DFT-HSE06 predicts that a Mo dopant on a C site (MoC) in zinc-blende carborundum (q = +2, Mo displaced from the lattice site after relaxation) (remark: from a small supercell, whose images affect the defect strongly) has a molybdenum–silicon separation (3 closest Si atoms neighbouring Mo or its initial position) of 2.25 Å, a spring constant for stretching between molybdenum and each of the 3 closest silicon atoms adjacent to it or to its initial position of 18.3 eV/Å², a molybdenum–carbon separation (3 closest C atoms neighbouring Mo or its initial position) of 2.34 Å, a spring constant for stretching between molybdenum and each of the 3 closest carbon atoms adjacent to it or to its initial position of 5.7 eV/Å², a Mo–Si distance (4th nearest Si among the neighbors of Mo and of its original site) of 2.71 Å and a radial force constant for the 4th shortest Mo–Si contact (counting Si atoms neighbouring Mo or its unrelaxed site) of 4.1 eV/Å².